Calculated properties

Formula & Symmetry & Functional & E$_{f}$ [eV/atom] \\
\hline
rhombohedral PbB$_{2}$SnO$_{6}$ & R-3, #148 & LAK & -2.28 \\
rhombohedral TiScY$_{2}$O$_{6}$ & R-3, #148 & DFT-r2SCAN & -3.66 \\